First-principles data

- Hf2Zr2AuCu (space group C2/m), -4.5% biaxial strain in the (010) plane: DFT-PBEsol volume per atom 18.5 Å³ per atom